## In-Ga-Zn oxide (amorphous, 1:2:1 metal atomic ratio), Ga atom (bonded to 4 O; 3.38 Å from the defect) at interstitial H (charge +1; as a hydroxyl; nearest metals Zn at 2.4 Å, Ga at 2.4 Å, In at 2.6 Å, In at 2.6 Å and In at 2.7 Å)
DFT (r2SCAN) results
remark: not checked against measurements; a learned potential made the glass; without the cell's charged background, about 0.2 eV higher per unit of positive charge; with the core hole its sign may differ
initial-state Ga 1s binding-energy shift (relative to its element's mean in the defect-free film): 0.61 eV
initial-state Ga 1s binding-energy shift (relative to the same atom without the defect): 0.17 eV

## bare m-HfO2(-111), band of the symmetric C-H stretch of CH3 bonded to Si (the higher in wavenumber of 2 such; 2 modes per cell) at the reacting site after the step SiMe3Cl → SiMe3* + Cl*, 1.3 nm² cell
DFT-PBEsol results
remark: the product may have lower forms
mean length of the stretching bonds: 1.104 Å

## orthorhombic (Pca2_1) Hf0.5Zr0.5O2(001) ferroelectric capacitor with Ti-terminated TiN(111) electrodes at zero bias, 8 cation planes thick, ordered alloy, rock-salt TiN strained to fit the film, abrupt single-domain model, polarization counted from cubic fluorite, with Hf in place of all the outermost cations at its top interface, polarized away from the top interface
r2SCAN+rVV10 results
remark: not checked against measurements; the film became distorted at an interface; the reference film became distorted at an interface
shift of the top interface's electron barrier from the stoichiometric interface's: -0.09 eV

## gas-phase ligand exchange Rh(hfac)(CO)2 + AlH(CH3)2 → RhH(CO)2 + Al(hfac)(CH3)2, hfac: hexafluoroacetylacetonate
PBE0-D3(BJ)//ωB97X-D3(BJ) results
remark: not checked against measurements
reaction enthalpy at 298 K: -90.3 kJ/mol

## a free-standing (100) film of 6 cation layers cut from polar orthorhombic (Pca21) Hf0.5Zr0.5O2, polar axis c, Hf and Zr in alternate planes, 1×2 cell, bare, doped with 2 Nd for Hf and 1 O vacancy per 51 Å² cell, dopants in the outermost cation layer at the face with the lower vacuum level before doping
one-shot HSE06 on r2SCAN+rVV10 orbitals and geometries results
remark: the same calculation in r2SCAN+rVV10 missed its lab check; the doped film is only metastable; the doped film is only metastable with the dopants in the middle
segregation energy from the film's middle (negative if favorable): -0.862 eV per Nd

## non-crystalline Ga-Zn oxide of metal composition Ga:Zn = 1:5, Ga atom (bonded to 4 O; 3.84 Å from the defect) at interstitial H (charge +1; as a hydroxyl; nearest metals Zn at 2.5 Å, Zn at 2.6 Å, Zn at 2.6 Å, Zn at 2.7 Å and Zn at 2.7 Å)
LAK on r2SCAN geometries results
remark: such values missed their lab check; a learned potential made the glass; includes a lasting rearrangement of the glass
quadrupole coupling C_Q of ⁷¹Ga: 13.1 MHz

## Al3Zr (zirconium trialuminide) (I4/mmm), unsupported (001) film with a thickness of 1.08 nm, made, D023 structure, 7 atomic layers, both faces Al-terminated and cut 2.14 Å above the next Al/Zr layer, 300 K, current along [010]
PBEsol + non-self-consistent spin-orbit coupling on rescaled r2SCAN geometries results
remark: not checked against measurements
ballistic conductance per width (Fermi level shifted by -0.2 eV): 7.95 G₀/nm
ballistic conductance per width (Fermi level shifted by -0.1 eV): 8.50 G₀/nm
ballistic conductance per width (Fermi level shifted by +0.1 eV): 7.05 G₀/nm
ballistic conductance per width (Fermi level shifted by +0.2 eV): 7.25 G₀/nm

## NiSi (nickel monosilicide) (Pnma), Al–Al solute pair (both atoms on Si lattice sites), MnP type structure, 96-site supercell
PBEsol on rescaled r2SCAN geometries results
remark: not checked against measurements
binding energy (of the most stable configuration found, positive if they attract): 0.008 eV

## the gas-phase dissociation ZrCl3(hmds) → ZrCl2(hmds) + Cl, hmds: bis(trimethylsilyl)amido
ωB97M-V//ωB97X-D3(BJ) results
remark: not checked against measurements
bond dissociation energy at 0 K: 4.97 eV

## Ti (titanium) (P6_3/mmc), Ir solute atom at an Ti lattice site near the I2 SF on (0001)
DFT (r2SCAN) results
remark: not checked against measurements; this method probably overstates the magnetism
segregation energy (on the site nearest the fault plane, negative if bound): -0.174 eV
segregation energy (on the lowest site near the fault, negative if bound): -0.232 eV

## F-terminated Si(100)-(2×1) (one F per dimer atom), surface Si atom (bonded to 3 Si, and to N of the adsorbate; 1.4 Å below the adsorbate-free surface's top heavy atom) beside reacted HfCp(NMe2)3 (split into C9H17FHfN2 (with F from the slab, with no bond to the surface) and C2H6N (on Si)), coverage 0.85 per nm²
r2SCAN+rVV10 results
remark: other products may be lower
shortest bond length Si-Si: 2.36 Å
longest bond length Si-Si: 2.43 Å
bond length Si-N (to the adsorbate): 1.71 Å

## gas-phase ion-pair formation e⁻ + Cr(CO)4(SMe2) → Cr(CO)3(SMe2)⁻ + CO⁺ + e⁻
PBE0-D3(BJ)//ωB97X-D3(BJ) results
remark: not checked against measurements; the double hybrid and the other functionals disagree
thermochemical threshold energy at 0 K: 14.72 eV

## In-Ga-Zn oxide (amorphous, 3:2:1 metal atomic ratio), Ga atom (with a share of the trapped electrons; neighbours O at 1.87, 1.91 and 1.98 Å; nearest metal In at 2.68 Å; 1.53 Å from the defect) at an O vacancy (charge 0; the missing O was bonded to 2 In, 1 Ga and 1 Zn; nearest metals Ga at 1.5 Å, In at 2.1 Å, In at 2.6 Å, Zn at 2.9 Å and Zn at 3.0 Å)
HSE06 ΔSCF on r2SCAN geometries results
remark: not checked against measurements; a learned potential made the glass
core-level Ga 2p binding-energy shift (relative to its element's mean in the defect-free film): -0.55 eV

## hydroxylated (0001) surface of α-Al2O3 at a bridging OH coverage of 15.3 nm⁻², band of the O-H stretch of hydrogen-bonded OH bonded to two Al (one mode per cell) at the reacting site after the step O-H* + RuCp2 → O-Ru(C5H5)* + CpH, 1.4 nm² cell
rev-vdW-DF2 results
remark: the product may have lower forms
mean length of the stretching bonds: 0.973 Å

## a bilayer of PtSSe (S-Pt-Se from the bottom) on GaS with its upper layer shifted 1/6 of the cell's long diagonal from AbbA AbC stacking, sites lettered from the bottom, anions in capitals, strained to a common lattice, AbbA BcA is at 1/3
r2SCAN+rVV10 results
remark: not checked against measurements
energy relative to AbbA BcA stacking: 53.73 meV per unit cell
interlayer spacing between the facing atomic planes: 3.466 Å
electrostatic potential step (vacuum above minus below): 625.0 mV

## Co(CH2CHCH)(a) → Co(a) + CH2CHCH(a) on the (110) face of CoSi2 exposing both Co and Si
rev-vdW-DF2 results
remark: this method puts whole depositions too far uphill
reaction energy (each species adsorbed separately): -0.74 eV

## In-Ga-Zn oxide (amorphous, 1:1:4 metal atomic ratio), O atom (bonded to 1 In and 3 Zn at 1.93 to 2.18 Å), defect-free, quenched sample 5
DFT (r2SCAN) results
remark: such values missed their lab check; a learned potential made the glass
quadrupole coupling C_Q of ¹⁷O: -3.96 MHz
field-gradient asymmetry η: 0.40

## zinc at the Σ7 (111) twist boundary in face-centered cubic copper, one solute atom per 1.16 nm²
DFT (r2SCAN) results
remark: this method missed its lab check
segregation energy from a substitutional site in bulk Cu (negative if bound) (most stable site): -0.06 eV

## gaseous Ga(NH3), name: amminegallium
binary-encounter-Bethe (BEB) theory on G0W0 levels//ωB97X-D3(BJ) results
remark: this method missed its lab check
peak total electron-impact ionization cross section: 8.33 Å²

## HfZrO4 (P21), Sr on Zr's site, an ordered alloy
r2SCAN with HSE06 band edges results
remark: the carriers may be the host's own; a charge may not be stable; the host's gap may be too narrow; the carriers probably lie mostly on the host's atoms
transition level above valence band (+2/0): 0.61 eV
transition level below conduction band (+2/0): 5.09 eV

## non-crystalline In-Zn oxide of metal composition In:Zn = 5:1, O atom (bonded to 3 In and 1 Zn; 2.86 Å from the defect) at interstitial H (charge -1; as a hydroxyl; nearest metals Zn at 2.5 Å, In at 2.6 Å, In at 2.6 Å, In at 2.7 Å and In at 3.1 Å)
DFT (r2SCAN) results
remark: such values missed their lab check; a learned potential made the glass; it may ionize in a larger cell; metals trap two of the electrons, and in HSE06 such forms are almost never as stable as charge +1; includes a lasting rearrangement of the glass
quadrupole coupling C_Q of ¹⁷O: 3.30 MHz
field-gradient asymmetry η: 0.60

## gaseous EtC≡CEt, name: 3-hexyne
binary-encounter-Bethe (BEB) theory on G0W0 levels//ωB97X-D3(BJ) results
remark: not checked against measurements
total electron-impact ionization cross section at 70 eV: 16.1 Å²
total electron-impact ionization cross section at 100 eV: 15.6 Å²
total electron-impact ionization cross section at 200 eV: 12.2 Å²
total electron-impact ionization cross section at 500 eV: 7.10 Å²
total electron-impact ionization cross section at 1000 eV: 4.28 Å²

## glassy InGaZnO4, O atom (bonded to 1 In, 1 Ga and 1 Zn; to 1 In, 1 Ga and 2 Zn without the defect; 3.23 Å from the defect) at an O vacancy with one H 2.7 Å away (charge -1; as H on metal; the missing O was bonded to 1 In and 2 Zn; the metals nearest to the vacant site are Zn at 1.2 Å, Zn at 1.8 Å, In at 2.3 Å, Ga at 2.9 Å and Ga at 2.9 Å)
DFT (r2SCAN) results
remark: such values missed their lab check; a learned potential made the glass; metals trap two of the electrons, and in HSE06 such forms are almost never as stable as charge +1
quadrupole coupling C_Q of ¹⁷O: 4.49 MHz
field-gradient asymmetry η: 0.23

## AlCl3 on iPr-amd-precovered Al/Ni-terminated NiAl(110) (1.2 iPr-amd/nm²), 1.64 nm² cell, iPr-amd: N,N'-diisopropylacetamidinate
optB88-vdW//rev-vdW-DF2 results
remark: the same calculation in rev-vdW-DF2 missed its lab check on clean surfaces; the clean surface's cell may differ in width
change in adsorption energy from the clean surface (positive if weaker): 0.12 eV